Relaxed structures from a DFT study of interstitial O near the interface of amorphous SiO2 on amorphous InGaZnO4 (model 2)

They can include metastable forms and reference structures, such as a clean host or a free molecule. Learned potentials proposed many of the starting structures, and made any amorphous part.

A periodic cell (Ga20In20O151Si35Zn20, charge +2), relaxed in HSE06:
246
Lattice="11 0 0 0 11 0 0 0 26.7144" pbc="T T T"
O 4.765 3.286 0.027
In 0.097 8.975 0.03
O 3.939 9.106 0.108
O 6.547 1.183 0.408
O 9.959 10.95 0.377
O 7.274 3.664 0.555
Zn 5.428 10.561 0.575
O 6.753 6.763 0.691
Zn 10.548 3.596 0.753
O 6.924 9.347 0.809
Zn 8.294 0.85 1.169
Zn 2.807 7.731 1.205
Ga 2.486 10.724 1.26
O 9.898 8.193 1.537
Zn 2.298 2.741 1.711
O 3.956 6.311 1.694
O 9.419 2.387 1.765
O 1.543 9.251 1.759
O 4.169 0.06 1.899
O 9.029 5.391 1.989
O 0.885 4.124 2.077
O 1.574 1.033 2.206
Zn 10.667 6.613 2.336
Zn 10.635 0.955 2.527
In 5.73 6.601 2.55
In 8.324 9.105 2.464
In 7.855 3.454 2.673
O 1.474 6.926 2.891
O 3.448 3.472 2.991
O 8.93 10.977 2.955
In 2.824 5.397 3.237
O 6.52 2.112 3.495
O 7.388 7.587 3.5
Ga 4.574 10.312 3.548
O 6.739 5.074 3.638
Ga 1.614 8.641 3.634
Ga 8.496 5.949 3.812
O 3.516 8.822 3.753
O 6.404 10.231 3.834
Zn 4.693 2.494 4.024
In 0.124 3.712 3.957
O 0.106 1.721 4.331
Zn 1.878 0.912 4.434
O 9.133 4.069 4.357
O 4.439 6.324 4.409
O 10.072 6.681 4.376
O 3.863 0.674 4.57
Ga 7.094 0.796 4.629
O 0.844 10.068 4.575
Zn 9.989 0.012 5.136
O 1.557 4.755 5.126
Zn 6.864 8.667 5.217
Ga 5.699 5.196 5.343
O 1.762 7.848 5.513
Ga 3.699 7.779 5.472
O 8.591 1.3 5.589
O 4.534 3.719 5.628
O 8.536 9.474 5.834
O 5.03 9.064 5.994
O 6.591 6.759 6.144
Ga 2.749 3.71 6.198
In 0.208 6.43 6.153
O 6.155 1.007 6.325
O 2.304 1.898 6.27
In 9.006 3.273 6.383
O 7.037 4.258 6.363
Ga 1.074 9.53 6.458
In 4.288 0.094 6.59
O 10.988 0.022 6.888
O 9.526 5.338 7.027
O 3.911 6.718 7.021
Zn 6.113 2.808 7.308
Ga 7.735 5.833 7.299
O 2.675 9.909 7.264
Zn 7.896 0.539 7.389
Ga 0.843 1.54 7.418
O 10.847 3.072 7.361
O 10.872 8.358 7.414
Ga 9.045 8.875 7.49
Zn 5.504 7.735 7.551
O 2.781 4.181 7.949
O 8.033 2.381 8.113
O 1.014 6.129 8.175
O 8.212 7.436 8.276
Ga 2.922 6.034 8.398
O 4.362 0.663 8.617
O 8.392 10.18 8.631
Zn 10.966 4.531 8.668
Zn 3.284 2.557 8.919
O 5.372 3.117 9.032
O 7.151 5.313 9.029
O 1.609 1.499 9.08
O 5.381 8.81 9.052
Ga 0.613 7.86 9.232
In 3.486 9.742 9.205
O 2.519 7.766 9.532
Ga 8.582 2.741 9.828
O 4.184 5.851 9.795
Ga 8.669 6.232 9.795
Ga 5.637 4.708 9.927
O 0.456 9.613 10.022
Zn 9.752 10.567 9.996
O 9.919 1.516 10.129
O 9.457 4.426 10.113
O 10.262 7.13 10.213
In 5.247 1.396 10.443
Ga 0.639 1.992 10.541
In 6.854 8.909 10.453
O 0.996 3.808 10.848
O 3.663 2.665 10.87
O 7.331 2.173 11.086
O 3.418 10.58 11.077
Ga 3.673 7.088 11.165
O 7.821 7.115 11.182
O 6.027 10.684 11.308
O 8.626 9.729 11.463
Ga 2.679 3.906 11.695
O 5.919 4.766 11.743
In 1.499 10.123 11.745
Zn 10.539 4.669 11.933
O 5.282 7.911 11.877
O 0.867 1.111 12.117
O 2.984 5.671 12.238
In 9.604 7.965 12.24
O 2.665 8.258 12.271
In 7.574 0.408 12.441
Zn 6.903 3.4 12.684
O 10.735 6.327 12.798
In 6.672 6.403 12.812
In 4.295 9.663 12.804
Zn 1.421 7.038 13.177
O 0.259 9.073 13.274
O 6.179 1.835 13.476
O 2.536 3.432 13.456
O 10.309 3.444 13.6
O 8.056 4.719 13.575
O 8.134 7.585 13.825
O 2.398 10.474 13.794
O 8.929 0.605 13.856
In 0.92 2.1 13.924
O 5.56 10.487 14.163
In 3.434 5.072 14.286
O 5.245 6.217 14.407
Si 1.092 9.843 14.478
Si 9.162 4.068 14.597
Si 5.595 0.993 14.746
O 0.135 0.058 14.993
O 2.135 6.499 15.046
O 4.15 1.569 15.198
Si 9.498 10.912 15.161
O 8.325 2.973 15.445
Si 8.137 8.065 15.374
O 9.017 9.402 15.386
O 3.986 8.239 15.569
Si 5.263 7.248 15.697
O 1.391 8.89 15.734
O 1.638 2.439 15.756
O 9.87 4.98 15.753
O 6.563 8.162 15.773
O 6.579 1.122 16.032
Si 2.49 7.755 16.024
Si 3.165 2.409 16.143
O 3.842 3.998 16.171
O 9.154 0.713 16.503
Si 7.972 1.801 16.495
O 8.748 7.122 16.509
O 5.036 6.248 16.946
Si 9.427 5.791 17.089
Si 4.7 4.738 17.4
O 6.04 3.926 17.635
O 2.537 7.469 17.591
O 3.228 1.92 17.666
O 7.961 2.34 18.011
O 8.387 4.968 18.006
O 10.614 6.227 18.098
O 0.819 0.78 18.429
Si 7.42 3.775 18.473
O 3.831 4.729 18.731
Si 2.104 1.744 18.802
Si 2.634 7.878 19.151
O 1.502 3.164 19.274
O 9.942 9.781 19.261
O 3.033 9.422 19.378
Si 10.937 0.042 19.578
Si 10.911 6.536 19.667
O 1.219 7.466 19.786
O 3.759 7.03 19.92
O 2.978 1.034 19.973
O 7.204 3.777 20.059
Si 3.87 5.454 20.184
O 10.025 1.111 20.408
O 0.126 5.111 20.429
O 9.765 7.418 20.408
Si 2.64 10.542 20.483
Si 1.302 4.016 20.628
Si 9.384 8.976 20.592
O 1.046 10.475 20.628
O 2.649 4.823 21.017
O 5.237 5.245 20.957
O 7.803 9.044 20.976
Si 6.533 4.412 21.376
Si 9.536 0.54 21.848
O 1.058 2.93 21.805
O 9.933 9.924 21.853
O 3.301 10.329 21.917
O 7.926 0.501 22.029
O 7.553 5.423 22.077
O 5.797 9.901 22.326
Si 7.388 9.968 22.265
O 6.066 3.246 22.387
Si 4.494 10.584 22.942
O 10.221 1.447 22.994
Si 0.595 2.269 23.174
O 4.791 1.131 23.261
O 9.714 4.842 23.406
Si 8.365 5.756 23.415
O 8.976 7.259 23.358
Si 5.363 2.575 23.641
O 7.961 9.569 23.744
O 1.598 1.23 23.972
O 4.061 3.412 24.207
O 0.586 3.419 24.31
O 0.965 5.989 24.348
O 4.083 9.896 24.343
Si 9.015 8.509 24.37
Si 10.847 4.827 24.524
O 7.522 5.466 24.741
O 3.288 7.383 24.797
O 10.45 9.02 24.831
O 6.415 2.508 24.885
O 5.783 8.185 25.325
Si 4.215 8.617 25.295
Si 2.12 6.424 25.387
Si 1.541 1.258 25.575
Si 3.554 3.626 25.712
O 8.351 7.947 25.796
O 2.828 5.036 25.927
O 10.087 0.79 25.97
O 10.216 4.848 26.046
O 2.474 2.453 26.25
O 1.841 10.841 26.242
O 0.076 1.771 26.266
Si 6.26 2.666 26.486
Si 6.896 8.085 26.472
In 8.236 5.457 26.635
O 1.421 7.235 26.6

A periodic cell (Ga20In20O151Si35Zn20, charge +1, net moment 1 μB), relaxed in HSE06:
246
Lattice="11 0 0 0 11 0 0 0 26.7144" pbc="T T T"
In 10.92 8.987 0.116
O 3.593 9.076 0.139
O 6.704 1.352 0.221
Zn 8.616 1.023 0.42
O 7.235 3.82 0.538
O 6.704 6.832 0.721
O 6.818 9.407 0.863
Zn 5.675 10.914 0.853
Zn 10.491 3.828 0.957
O 9.704 10.556 1.002
Ga 2.506 10.543 1.116
Zn 2.679 7.589 1.217
O 9.734 7.873 1.428
O 9.426 2.354 1.673
O 3.968 6.275 1.713
Zn 2.278 2.597 1.839
O 1.428 9.193 1.782
O 4.145 0.032 1.867
O 9.087 5.264 1.999
O 1.564 0.887 2.081
O 0.963 4.104 2.174
In 8.453 9.246 2.328
Zn 10.539 0.779 2.421
Zn 10.712 6.599 2.414
In 7.863 3.385 2.638
In 5.733 6.652 2.595
O 1.517 6.877 2.935
O 3.511 3.378 3.002
In 2.859 5.304 3.225
O 6.579 2.018 3.46
O 7.471 7.611 3.451
Ga 4.549 10.272 3.529
O 8.899 10.859 3.539
O 6.76 5.062 3.63
Ga 1.636 8.621 3.639
O 3.522 8.767 3.732
Ga 8.498 5.942 3.793
O 6.352 10.174 3.775
In 0.129 3.661 4.035
Zn 4.778 2.412 4.062
O 0.144 1.657 4.2
Zn 1.895 0.85 4.352
O 9.135 4.037 4.367
O 4.452 6.279 4.423
O 10.084 6.644 4.401
Ga 7.33 0.659 4.487
O 3.846 0.632 4.553
O 0.916 10.036 4.611
Zn 10.067 0.108 5.147
O 1.581 4.726 5.145
Zn 6.883 8.658 5.141
Ga 5.734 5.159 5.34
Ga 3.701 7.728 5.47
O 1.773 7.812 5.546
O 4.566 3.68 5.623
O 8.625 1.352 5.676
O 5.022 9.014 5.972
O 6.625 6.733 6.138
O 8.329 9.558 6.076
O 2.293 1.882 6.243
Ga 2.785 3.673 6.191
In 0.231 6.407 6.163
O 6.182 0.956 6.263
In 8.986 3.258 6.423
O 7.04 4.236 6.408
Ga 1.094 9.515 6.473
In 4.341 0.042 6.558
O 0.002 0.007 6.908
O 3.937 6.69 7.035
O 9.538 5.331 7.073
Zn 7.876 0.415 7.329
Zn 6.143 2.706 7.289
Ga 7.733 5.812 7.326
O 2.696 9.903 7.277
Ga 0.866 1.532 7.417
O 10.859 3.061 7.361
O 10.864 8.352 7.437
Zn 5.532 7.738 7.514
Ga 9.036 8.852 7.581
O 2.8 4.152 7.943
O 8.032 2.301 8.15
O 1.037 6.12 8.188
O 8.206 7.406 8.336
Ga 2.944 5.997 8.395
O 4.401 0.644 8.601
Zn 10.947 4.535 8.639
O 8.367 10.133 8.779
Zn 3.318 2.533 8.908
O 5.393 3.094 9.016
O 5.413 8.781 9.044
O 1.633 1.493 9.082
O 7.176 5.273 9.061
Ga 0.639 7.846 9.244
In 3.53 9.727 9.195
O 2.547 7.757 9.545
Ga 8.595 2.717 9.832
O 4.175 5.805 9.812
Ga 8.687 6.206 9.823
Ga 5.644 4.68 9.924
O 0.482 9.598 10.041
Zn 9.802 10.586 10.047
O 9.483 4.409 10.13
O 9.954 1.524 10.165
O 10.29 7.11 10.231
In 6.994 8.976 10.325
In 5.288 1.382 10.419
Ga 0.678 2.002 10.545
O 3.7 2.653 10.87
O 1.037 3.805 10.882
O 7.35 2.17 11.109
O 3.456 10.576 11.068
Ga 3.684 7.087 11.156
O 7.846 7.152 11.176
O 6.075 10.665 11.287
O 8.689 9.751 11.526
Ga 2.731 3.905 11.695
O 5.927 4.769 11.745
In 1.542 10.118 11.749
Zn 10.574 4.681 11.927
O 5.28 7.895 11.874
O 0.909 1.109 12.119
O 2.992 5.676 12.248
In 9.629 7.966 12.251
O 2.68 8.262 12.277
In 7.589 0.405 12.459
Zn 6.923 3.411 12.681
O 10.754 6.329 12.823
In 6.67 6.438 12.774
In 4.354 9.653 12.767
Zn 1.44 7.053 13.184
O 0.287 9.075 13.291
O 6.188 1.852 13.487
O 2.597 3.428 13.464
O 10.339 3.457 13.609
O 8.081 4.735 13.557
O 8.142 7.594 13.824
O 2.431 10.479 13.797
O 8.947 0.671 13.868
In 0.955 2.116 13.908
O 5.6 10.494 14.149
In 3.462 5.094 14.277
O 5.27 6.238 14.405
Si 1.121 9.858 14.479
Si 9.18 4.089 14.584
Si 5.616 0.997 14.747
O 0.158 0.073 14.991
O 2.164 6.513 15.07
O 4.167 1.544 15.221
Si 9.52 10.953 15.156
O 8.331 3.011 15.447
Si 8.151 8.099 15.36
O 9.008 9.451 15.364
O 4.013 8.254 15.59
O 1.658 2.457 15.748
O 9.88 5.011 15.74
Si 5.289 7.262 15.695
O 1.418 8.914 15.746
O 6.583 8.184 15.783
O 6.604 1.136 16.034
Si 2.514 7.778 16.037
Si 3.185 2.419 16.135
O 3.889 3.996 16.151
O 9.183 0.752 16.507
Si 7.99 1.832 16.491
O 8.79 7.179 16.498
O 5.084 6.249 16.939
Si 9.425 5.824 17.067
Si 4.687 4.759 17.403
O 2.556 7.518 17.612
O 3.222 1.952 17.668
O 5.985 3.93 17.773
O 8.342 5.014 17.947
O 7.965 2.382 18.005
O 10.601 6.235 18.098
O 0.801 0.793 18.39
Si 7.431 3.811 18.493
O 3.713 4.822 18.659
Si 2.069 1.778 18.775
O 1.45 3.198 19.231
Si 2.609 7.93 19.171
O 9.912 9.781 19.215
O 3.01 9.47 19.418
Si 10.896 0.058 19.526
Si 10.884 6.577 19.661
O 1.173 7.534 19.773
O 2.926 1.089 19.971
O 3.707 7.07 19.965
O 7.333 3.837 20.095
Si 3.835 5.482 20.137
O 9.944 1.131 20.301
O 0.126 5.162 20.428
O 9.716 7.442 20.39
Si 2.59 10.604 20.501
Si 1.284 4.044 20.595
Si 9.322 9.001 20.552
O 0.992 10.527 20.61
O 5.258 5.247 20.788
O 7.734 9.063 20.93
O 2.652 4.812 20.994
Si 6.517 4.441 21.348
Si 9.436 0.584 21.744
O 1.016 2.954 21.755
O 9.856 9.976 21.792
O 7.825 0.533 21.914
O 3.236 10.432 21.946
O 7.419 5.472 22.165
Si 7.303 10.002 22.209
O 5.955 3.244 22.27
O 5.711 9.91 22.316
O 10.11 1.518 22.866
Si 4.436 10.613 22.984
Si 0.503 2.289 23.101
O 4.813 1.139 23.341
O 9.614 4.889 23.424
O 8.892 7.329 23.375
Si 8.282 5.826 23.472
Si 5.324 2.636 23.597
O 7.896 9.659 23.689
O 1.494 1.222 23.868
O 4.008 3.453 24.145
O 0.473 3.409 24.259
O 0.891 5.973 24.307
Si 8.909 8.596 24.378
O 3.963 9.929 24.363
Si 10.765 4.828 24.523
O 6.433 2.726 24.787
O 7.491 5.571 24.829
O 3.158 7.406 24.778
O 10.33 9.105 24.88
Si 2.017 6.418 25.377
O 5.586 8.253 25.436
Si 4.018 8.662 25.353
Si 1.52 1.236 25.47
O 9.958 1.25 25.588
Si 3.495 3.624 25.661
O 8.18 8.083 25.773
O 2.752 5.024 25.891
O 0.005 1.796 26.148
O 2.454 2.407 26.133
O 10.179 4.846 26.055
O 1.693 10.83 26.166
Si 6.278 2.846 26.394
Si 6.755 8.168 26.517
O 1.287 7.169 26.601
O 4.732 3.3 26.669
In 8.266 5.625 26.711

A periodic cell (Ga20In20O151Si35Zn20), relaxed in HSE06:
246
Lattice="11 0 0 0 11 0 0 0 26.7144" pbc="T T T"
In 8.335 5.675 0.036
In 10.949 9.045 0.079
O 3.554 9.071 0.132
Zn 8.77 1.08 0.247
O 6.783 1.405 0.226
O 7.275 3.875 0.537
Zn 10.627 3.631 0.741
O 6.726 6.857 0.728
Zn 5.765 0.013 0.917
O 6.807 9.426 0.892
O 9.725 10.566 1.004
Ga 2.52 10.534 1.116
Zn 2.67 7.584 1.218
O 9.753 7.867 1.361
O 9.474 2.382 1.741
O 3.971 6.281 1.712
O 4.174 0.019 1.848
Zn 2.332 2.592 1.754
O 1.437 9.188 1.8
O 1.61 0.883 2.133
O 0.993 4.097 2.087
O 9.076 5.319 2.052
In 8.492 9.25 2.284
Zn 10.542 0.784 2.399
Zn 10.713 6.567 2.351
In 7.897 3.415 2.613
In 5.741 6.659 2.588
O 1.5 6.855 2.94
O 3.521 3.367 2.983
In 2.857 5.287 3.205
O 6.599 2.043 3.443
O 7.465 7.643 3.451
Ga 4.542 10.271 3.518
O 6.762 5.08 3.641
Ga 1.623 8.605 3.636
O 8.906 10.833 3.551
O 3.514 8.768 3.737
Ga 8.498 5.983 3.798
O 6.341 10.199 3.78
In 0.099 3.646 3.897
Zn 4.795 2.418 4.044
O 0.152 1.659 4.221
Zn 1.9 0.836 4.263
Ga 7.347 0.67 4.446
O 9.15 4.062 4.387
O 4.444 6.278 4.423
O 10.074 6.703 4.412
O 3.841 0.642 4.531
O 0.914 10.025 4.614
Zn 10.085 0.13 5.136
O 1.553 4.685 5.112
Zn 6.873 8.684 5.122
Ga 5.736 5.161 5.33
Ga 3.702 7.729 5.463
O 4.562 3.683 5.609
O 1.772 7.802 5.551
O 8.615 1.349 5.665
O 5.012 9.026 5.974
In 0.236 6.379 6.126
O 6.627 6.735 6.142
O 8.288 9.571 6.114
Ga 2.772 3.657 6.163
O 6.159 0.97 6.269
O 2.337 1.853 6.285
In 9 3.253 6.402
O 7.042 4.236 6.409
In 4.301 0.079 6.541
Ga 1.088 9.508 6.466
O 10.994 0.001 6.913
O 3.938 6.703 7.042
O 9.54 5.326 7.093
Zn 7.851 0.395 7.299
Zn 6.147 2.705 7.279
Ga 7.728 5.806 7.325
O 2.684 9.904 7.281
Ga 0.875 1.52 7.412
O 10.853 3.039 7.382
O 10.86 8.351 7.446
Zn 5.538 7.756 7.499
Ga 9.037 8.847 7.584
O 2.801 4.147 7.92
O 8.037 2.288 8.142
O 1.038 6.118 8.177
O 8.205 7.402 8.347
Ga 2.943 5.984 8.381
O 4.396 0.632 8.608
Zn 10.923 4.545 8.609
O 8.364 10.126 8.794
Zn 3.313 2.529 8.893
O 5.393 3.087 9.012
O 1.629 1.484 9.091
O 7.171 5.27 9.068
O 5.411 8.756 9.061
Ga 0.636 7.835 9.233
In 3.535 9.715 9.185
O 2.545 7.753 9.554
Ga 8.594 2.711 9.819
O 4.154 5.782 9.82
Ga 8.684 6.2 9.824
Ga 5.637 4.672 9.921
Zn 9.811 10.585 10.039
O 9.48 4.403 10.133
O 0.477 9.584 10.052
O 9.946 1.52 10.193
O 10.295 7.095 10.237
In 7.018 8.982 10.301
In 5.285 1.372 10.409
Ga 0.676 1.998 10.547
O 3.7 2.648 10.865
O 1.038 3.793 10.908
O 7.348 2.168 11.105
O 3.46 10.561 11.068
Ga 3.671 7.08 11.152
O 7.847 7.153 11.179
O 6.083 10.657 11.29
O 8.7 9.749 11.533
Ga 2.738 3.898 11.697
O 5.92 4.764 11.747
In 1.545 10.106 11.75
Zn 10.57 4.681 11.92
O 5.266 7.875 11.888
O 0.911 1.097 12.12
In 9.631 7.96 12.249
O 2.985 5.671 12.257
O 2.674 8.255 12.286
In 7.608 0.41 12.441
Zn 6.915 3.403 12.678
O 10.749 6.32 12.836
In 6.664 6.436 12.771
In 4.363 9.644 12.758
Zn 1.436 7.045 13.191
O 0.285 9.063 13.304
O 6.192 1.838 13.49
O 2.614 3.415 13.468
O 10.338 3.452 13.615
O 8.076 4.727 13.557
O 8.14 7.585 13.831
O 2.428 10.474 13.802
O 8.948 0.674 13.87
In 0.958 2.113 13.898
O 5.587 10.479 14.164
In 3.464 5.089 14.28
O 5.275 6.223 14.419
Si 1.122 9.85 14.486
Si 9.175 4.082 14.585
Si 5.615 0.985 14.748
O 0.155 0.061 15.001
O 2.167 6.505 15.083
O 4.166 1.537 15.224
Si 9.517 10.953 15.159
O 8.319 3.006 15.447
Si 8.156 8.09 15.365
O 8.99 9.456 15.365
O 4.021 8.235 15.618
O 1.652 2.448 15.742
O 9.871 4.997 15.75
Si 5.294 7.239 15.714
O 6.592 8.155 15.807
O 1.428 8.908 15.755
O 6.599 1.129 16.039
Si 3.178 2.408 16.134
Si 2.517 7.767 16.054
O 3.885 3.983 16.156
O 9.179 0.754 16.509
Si 7.984 1.832 16.495
O 8.827 7.186 16.5
O 5.088 6.223 16.956
Si 9.415 5.812 17.075
Si 4.668 4.739 17.421
O 2.549 7.506 17.629
O 3.206 1.941 17.665
O 5.951 3.902 17.824
O 8.292 5.024 17.924
O 7.96 2.388 18.007
O 10.582 6.184 18.13
O 0.799 0.754 18.381
Si 7.416 3.81 18.509
O 3.669 4.81 18.657
Si 2.056 1.749 18.776
O 1.43 3.16 19.248
Si 2.595 7.899 19.195
O 9.913 9.739 19.212
Si 10.888 0.024 19.52
O 3.009 9.434 19.452
Si 10.873 6.534 19.692
O 1.157 7.499 19.785
O 2.928 1.057 19.956
O 3.683 7.03 19.993
O 7.361 3.851 20.113
Si 3.812 5.44 20.148
O 9.93 1.105 20.268
O 9.706 7.412 20.409
O 0.125 5.122 20.46
Si 2.581 10.586 20.516
Si 1.27 3.982 20.633
Si 9.312 8.976 20.559
O 0.984 10.503 20.607
O 5.252 5.207 20.76
O 7.722 9.04 20.922
O 2.647 4.752 21.012
Si 6.514 4.432 21.363
Si 9.415 0.582 21.721
O 7.799 0.525 21.849
O 1.008 2.876 21.772
O 9.84 9.971 21.781
O 3.217 10.449 21.965
O 7.371 5.477 22.207
Si 7.281 10.002 22.186
O 5.946 3.224 22.263
O 5.688 9.896 22.29
O 10.068 1.523 22.835
Si 4.432 10.609 22.993
Si 0.452 2.281 23.157
O 4.848 1.121 23.355
O 9.605 4.952 23.413
O 8.834 7.375 23.361
Si 8.259 5.86 23.496
Si 5.338 2.626 23.61
O 7.878 9.704 23.671
O 1.406 1.234 23.98
O 4.014 3.426 24.154
O 0.501 3.494 24.206
O 0.9 6.026 24.282
Si 8.889 8.639 24.368
O 3.954 9.918 24.362
Si 10.768 4.882 24.503
O 6.46 2.75 24.779
O 3.185 7.386 24.777
O 10.324 9.121 24.846
O 7.51 5.616 24.875
Si 2.027 6.414 25.371
Si 4.012 8.66 25.361
O 9.877 1.731 25.544
O 5.582 8.271 25.456
Si 1.409 1.286 25.592
Si 3.516 3.608 25.676
O 8.168 8.154 25.771
O 2.74 5.001 25.875
O 10.218 4.922 26.048
O 2.537 2.361 26.2
O 1.614 10.833 26.221
O 0.088 1.996 26.307
Si 6.335 2.886 26.391
Si 6.754 8.198 26.532
O 1.301 7.177 26.591
O 4.785 3.346 26.665

A periodic cell (Ga20In20O151Si35Zn20), relaxed in HSE06:
246
Lattice="11 0 0 0 11 0 0 0 26.7144" pbc="T T T"
In 8.335 5.676 0.036
In 10.948 9.044 0.079
O 3.554 9.071 0.132
Zn 8.77 1.08 0.246
O 6.782 1.406 0.224
O 7.274 3.875 0.537
Zn 10.626 3.631 0.74
O 6.725 6.858 0.728
Zn 5.765 0.014 0.916
O 6.806 9.426 0.891
O 9.724 10.566 1.003
Ga 2.519 10.534 1.115
Zn 2.669 7.585 1.217
O 9.753 7.867 1.36
O 9.473 2.382 1.74
O 3.971 6.281 1.712
O 4.173 0.019 1.847
Zn 2.331 2.592 1.754
O 1.437 9.188 1.799
O 1.609 0.883 2.132
O 0.992 4.097 2.086
O 9.075 5.319 2.052
In 8.491 9.25 2.284
Zn 10.541 0.784 2.398
Zn 10.713 6.567 2.351
In 7.896 3.415 2.612
In 5.74 6.659 2.588
O 1.5 6.855 2.939
O 3.52 3.367 2.982
In 2.856 5.287 3.204
O 6.598 2.043 3.442
O 7.465 7.643 3.451
Ga 4.542 10.271 3.517
O 6.761 5.08 3.64
Ga 1.623 8.605 3.635
O 8.905 10.833 3.55
O 3.514 8.768 3.737
Ga 8.498 5.983 3.798
O 6.34 10.199 3.779
In 0.099 3.646 3.897
Zn 4.795 2.418 4.043
O 0.152 1.66 4.22
Zn 1.9 0.836 4.262
Ga 7.347 0.67 4.445
O 9.15 4.062 4.386
O 4.444 6.279 4.422
O 10.073 6.703 4.411
O 3.841 0.642 4.53
O 0.914 10.026 4.614
Zn 10.085 0.131 5.135
O 1.553 4.686 5.112
Zn 6.872 8.685 5.121
Ga 5.736 5.161 5.329
Ga 3.701 7.729 5.463
O 4.562 3.683 5.609
O 1.772 7.802 5.55
O 8.615 1.35 5.664
O 5.011 9.026 5.974
In 0.236 6.379 6.125
O 6.627 6.735 6.142
O 8.287 9.571 6.114
Ga 2.772 3.657 6.163
O 6.158 0.97 6.268
O 2.338 1.853 6.285
In 8.999 3.253 6.401
O 7.042 4.237 6.409
In 4.3 0.08 6.541
Ga 1.087 9.509 6.466
O 10.994 0.001 6.912
O 3.938 6.704 7.042
O 9.54 5.326 7.093
Zn 7.851 0.395 7.298
Zn 6.147 2.705 7.279
Ga 7.728 5.806 7.325
O 2.684 9.904 7.281
Ga 0.875 1.52 7.411
O 10.853 3.039 7.381
O 10.86 8.351 7.446
Zn 5.538 7.756 7.498
Ga 9.036 8.847 7.584
O 2.801 4.147 7.919
O 8.037 2.288 8.142
O 1.038 6.118 8.177
O 8.205 7.402 8.347
Ga 2.943 5.984 8.381
O 4.396 0.632 8.608
Zn 10.922 4.545 8.607
O 8.364 10.126 8.794
Zn 3.312 2.529 8.892
O 5.393 3.087 9.012
O 1.629 1.484 9.09
O 7.171 5.27 9.068
O 5.411 8.757 9.061
Ga 0.636 7.835 9.233
In 3.535 9.716 9.185
O 2.544 7.753 9.554
Ga 8.595 2.711 9.818
O 4.154 5.782 9.82
Ga 8.684 6.2 9.823
Ga 5.636 4.672 9.921
Zn 9.811 10.586 10.038
O 9.48 4.404 10.133
O 0.478 9.584 10.052
O 9.946 1.52 10.194
O 10.295 7.095 10.237
In 7.019 8.983 10.3
In 5.285 1.371 10.408
Ga 0.676 1.998 10.546
O 3.7 2.648 10.864
O 1.038 3.793 10.908
O 7.348 2.169 11.105
O 3.46 10.561 11.067
Ga 3.671 7.08 11.152
O 7.847 7.154 11.179
O 6.083 10.657 11.289
O 8.701 9.749 11.532
Ga 2.738 3.898 11.697
O 5.92 4.764 11.747
In 1.546 10.107 11.75
Zn 10.57 4.681 11.919
O 5.267 7.875 11.887
O 0.912 1.097 12.119
In 9.631 7.96 12.248
O 2.985 5.672 12.257
O 2.675 8.256 12.286
In 7.609 0.411 12.44
Zn 6.915 3.404 12.677
O 10.749 6.321 12.835
In 6.664 6.436 12.77
In 4.364 9.644 12.758
Zn 1.437 7.046 13.191
O 0.286 9.063 13.304
O 6.192 1.838 13.489
O 2.615 3.416 13.468
O 10.338 3.453 13.614
O 8.076 4.727 13.556
O 8.141 7.585 13.83
O 2.429 10.474 13.802
O 8.949 0.675 13.87
In 0.958 2.114 13.897
O 5.587 10.479 14.164
In 3.464 5.09 14.28
O 5.275 6.223 14.418
Si 1.123 9.85 14.486
Si 9.175 4.082 14.584
Si 5.615 0.985 14.748
O 0.155 0.061 15.001
O 2.167 6.505 15.083
O 4.166 1.537 15.223
Si 9.517 10.954 15.158
O 8.318 3.006 15.446
Si 8.156 8.091 15.365
O 8.99 9.457 15.364
O 4.022 8.235 15.619
O 1.651 2.449 15.741
O 9.87 4.997 15.75
Si 5.295 7.239 15.714
O 6.593 8.155 15.807
O 1.429 8.909 15.754
O 6.599 1.13 16.039
Si 3.178 2.408 16.133
Si 2.518 7.768 16.054
O 3.885 3.983 16.155
O 9.179 0.755 16.508
Si 7.984 1.832 16.495
O 8.828 7.188 16.5
O 5.09 6.222 16.956
Si 9.414 5.813 17.075
Si 4.667 4.739 17.421
O 2.55 7.507 17.629
O 3.205 1.941 17.665
O 5.949 3.901 17.827
O 8.289 5.025 17.922
O 7.96 2.389 18.006
O 10.581 6.182 18.131
O 0.798 0.755 18.381
Si 7.415 3.811 18.51
O 3.666 4.812 18.655
Si 2.056 1.75 18.776
O 1.429 3.16 19.248
Si 2.595 7.9 19.196
O 9.912 9.739 19.212
Si 10.888 0.024 19.519
O 3.01 9.434 19.452
Si 10.872 6.534 19.692
O 1.156 7.502 19.783
O 2.926 1.058 19.956
O 3.681 7.03 19.994
O 7.364 3.851 20.114
Si 3.812 5.44 20.148
O 9.93 1.105 20.268
O 9.706 7.412 20.409
O 0.127 5.123 20.461
Si 2.581 10.587 20.516
Si 1.27 3.982 20.633
Si 9.312 8.976 20.559
O 0.983 10.503 20.607
O 5.254 5.208 20.755
O 7.721 9.041 20.921
O 2.649 4.75 21.013
Si 6.513 4.432 21.362
Si 9.415 0.582 21.721
O 7.798 0.525 21.849
O 1.008 2.876 21.771
O 9.839 9.971 21.78
O 3.216 10.452 21.966
O 7.37 5.477 22.208
Si 7.28 10.002 22.186
O 5.942 3.225 22.261
O 5.688 9.897 22.289
O 10.067 1.523 22.835
Si 4.432 10.609 22.993
Si 0.452 2.281 23.157
O 4.848 1.121 23.356
O 9.604 4.953 23.413
O 8.833 7.375 23.36
Si 8.258 5.86 23.496
Si 5.337 2.627 23.609
O 7.877 9.704 23.671
O 1.405 1.234 23.98
O 4.013 3.426 24.154
O 0.5 3.494 24.205
O 0.9 6.026 24.282
Si 8.888 8.639 24.368
O 3.954 9.918 24.361
Si 10.768 4.882 24.503
O 6.46 2.753 24.777
O 3.185 7.386 24.776
O 10.324 9.121 24.845
O 7.509 5.616 24.875
Si 2.026 6.414 25.37
Si 4.012 8.66 25.36
O 9.877 1.73 25.543
O 5.581 8.271 25.456
Si 1.409 1.286 25.592
Si 3.515 3.608 25.676
O 8.168 8.154 25.771
O 2.74 5.001 25.875
O 10.218 4.922 26.048
O 2.536 2.361 26.2
O 1.614 10.834 26.22
O 0.087 1.996 26.306
Si 6.335 2.887 26.39
Si 6.753 8.199 26.532
O 1.3 7.177 26.59
O 4.785 3.346 26.664
